{"compound": "Ge3As2Se3", "space_group": "P21, no. 4", "method": "r2SCAN+rVV10", "crystallographic density D_x [g/cm³]": 4.87, "energy relative to competing phases [meV/atom]": 8, "E_coh [eV/atom]": 3.51}